{"formula": "monoclinic Ge1 Si5 Ta2 W1", "sg": "C2", "xc": "LAK", "density of states within about 0.2 eV of the Fermi level [states/eV per atom]": 0.213}
{"formula": "tetragonal C1 Cu1 La2 Ru1", "sg": "P4/mmm", "xc": "HSE06", "density of states within about 0.2 eV of the Fermi level [states/eV per atom]": 0.403}
{"formula": "tetragonal Ir1 Si2 Y2", "sg": "P4/mbm", "xc": "PBEsol", "density of states within about 0.2 eV of the Fermi level [states/eV per atom]": 0.495}
{"formula": "YRhC2", "sg": "Amm2", "xc": "HSE06", "density of states within about 0.2 eV of the Fermi level [states/eV per atom]": 0.133}
{"formula": "TiNbVBi", "sg": "I4/mmm", "case": "+0.5% biaxial strain in the (100) plane", "xc": "MGGAC", "density of states within about 0.2 eV of the Fermi level [states/eV per atom]": 0.705}
{"formula": "tetragonal Ge1 Ta1 Ti1", "sg": "I4/mmm", "xc": "HSE12+SOC", "density of states within about 0.2 eV of the Fermi level [states/eV per atom]": 0.370}
{"formula": "tetragonal Hf2 Ru1", "sg": "I4/mmm", "xc": "optB88-vdW", "density of states within about 0.2 eV of the Fermi level [states/eV per atom]": 0.975, "mean Fermi velocity [10⁵ m/s]": 3.407}
{"formula": "HfZrIn", "sg": "P4/nmm", "case": "-3.6% biaxial strain in the (110) plane", "xc": "LDA", "density of states within about 0.2 eV of the Fermi level [states/eV per atom]": 0.862}
{"formula": "orthorhombic Ag2 Cu1 In1", "sg": "Pmm2", "xc": "PBEsol", "density of states within about 0.2 eV of the Fermi level [states/eV per atom]": 0.289, "mean Fermi velocity [10⁵ m/s]": 11.27, "Drude plasma energy (mean over directions) [eV]": 8.517, "resistivity times mean free path, ρλ (mean over directions) [10⁻¹⁶ Ω m²]": 8.619}
{"formula": "orthorhombic Ge1 Si1 Ta1", "sg": "F222", "xc": "TM", "density of states within about 0.2 eV of the Fermi level [states/eV per atom]": 0.342}
{"formula": "orthorhombic B2 Ni1 Y1", "sg": "Amm2", "case": "external pressure of 4 GPa", "xc": "OFR2", "density of states within about 0.2 eV of the Fermi level [states/eV per atom]": 0.637, "mean Fermi velocity [10⁵ m/s]": 2.675}
{"formula": "hexagonal Al1 As1 C2 Hf4", "sg": "P-6m2", "case": "keeping the Hf4SnC2As lattice", "xc": "r2SCAN", "density of states within about 0.2 eV of the Fermi level [states/eV per atom]": 0.391}